Simulation summary

[r²SCAN0+SOC] tetragonal zinc scandium tin nitride ZnSc2SnN4 in I-4: calculated band gap = 4.42 eV